* WOCl adsorbed on Si-terminated tetragonal WSi2(112): RPBE//rev-vdW-DF2 (remark: the same calculation in rev-vdW-DF2 missed its lab check) E_ads (negative if bound) -4.98 eV, ΔE_form (ref. W(s), HCl(g), H2O(g), H2(g)) -1.58 eV
* CF3 on the Si(100)-(2×1):H surface, one H on every dimer atom, molecular adsorption, coverage 0.85 nm⁻²: r²SCAN+rVV10 (remark: not checked against measurements; at best metastable, as a reacted form is lower in r2SCAN+rVV10; a bond of the surface opens) adsorption energy E_ads (negative = exothermic) -0.84 eV
* SiBr4(ads) on surface-fluorinated monoclinic-phase HfO2(-111) with 18.3 F per 100 Å², molecular adsorption, coverage 0.76 nm⁻²: ωB97M-V//r²SCAN+rVV10 (remark: not checked against measurements; the surface is metastable, as it has a lower form) adsorption energy E_ads (negative = exothermic) -0.57 eV
* Ni(111) with adsorbed Zn(C2H5)2: optB88-vdW//rev-vdW-DF2 (remark: the same calculation in rev-vdW-DF2 missed its lab check; some starts fell apart, so it may be short-lived) E_ads (negative if bound) -1.20 eV, reaction energy of formation from solid zinc, gaseous CH4 and gaseous H2 2.51 eV